Computed values

Within r2SCAN on r2SCAN+rVV10 geometries, a surface Ni atom (bonded to 6 Si; 1.4 Å below the surface's top heavy atom; one of 4 alike) of bare Pnma-NiSi(010) (shortest cell edge along b) (remark: the thin slab distorts; the surface is metastable, as it has a lower form) is found to have a Bader charge of Ni (ground state) of -0.48 e and a Bader charge of Ni (with the core hole, counting its charge) of -0.09 e.
Within r²SCAN, Ni solute atom at an Ru lattice site, coherent TB on (10-12), in Ru in P6$_{3}$/mmc is found to have a Bader charge of Ni (on the tighter site in the fault plane) of -0.02 e, a distance from Ni to its nearest atom (on the tighter site in the fault plane) of 2.501 Å, a Bader charge of Ni (far from the fault) of 0.02 e, a distance from Ni to its nearest atom (far from the fault) of 2.628 Å and a relaxation volume (far from the fault) of -2.4 Å³.
Within r²SCAN, $\mathrm{Ni_{N}}$ in WN in Pm-3m is found to have a Bader charge of Ni of -0.12 e, a magnetic moment of Ni of 0.0 μB, a relaxation volume of 4.5 Å³, a shortest Ni-N distance of 2.24 Å and a shortest Ni-W distance of 2.48 Å.
A surface Ni atom (bonded to 6 Al and 4 Ni, and to Cl of the adsorbate; 0.1 Å below the adsorbate-free surface's top heavy atom) beside reacted SiH3Cl (split into SiH3 (on Ni) and Cl (on Al and Ni)) on bare NiAl(110) surface (surface concentration Γ = 1.08 nm⁻²) was studied in r2SCAN on r2SCAN+rVV10 geometries (remark: other products may be lower), where its Bader charge of Ni (ground state) equals -1.34 e and its Bader charge of Ni (with the core hole, counting its charge) equals -0.59 e.
Within r²SCAN, migration of the Ni interstitial in TiN in Fm-3m is found to have a Bader charge of Ni (in the lowest state) of 0.33 e, a magnetic moment of Ni (in the lowest state) of 0.0 μB, a relaxation volume (in the lowest state) of 15.6 Å³, a shortest Ni-N distance (in the lowest state) of 1.92 Å and a shortest Ni-Ti distance (in the lowest state) of 2.16 Å.
Within r2SCAN+rVV10, single Ni atom on freestanding 1H-MoS$_{2}$ monolayer with two adjacent S column vacancies (four S atoms missing) (at its final position after adsorption) is found to have a Bader charge of Ni of 0.04 e, a Hirshfeld moment of Ni of 0.00 μB, a net spin moment of 0 μB and a shortest Ni-Mo distance of 2.39 Å.
Within r²SCAN, Ni diffusion via vacancies in Rh in Fm-3m (substitutional on the Rh site, paired with V_Rh) is found to have a Bader charge of Ni (in the lowest state) of 0.26 e, a magnetic moment of Ni (in the lowest state) of 0.83 μB, a relaxation volume (in the lowest state) of -7.3 Å³ and a shortest Ni-Rh distance (in the lowest state) of 2.66 Å.
Within r²SCAN, cleavage through a sheet of Ni on Cu sites in the (111) plane of Cu in Fm-3m (4.52 Ni per nm² or 1 per 4 primitive cells of the plane, neutral cell, cut between atomic planes 2.06 Å apart, with Ni in the crystal before cleaving) is found to have a Bader charge of Ni of -0.08 e, a shortest Ni-Cu distance of 2.51 Å and an expansion normal to the sheet of -0.04 Å.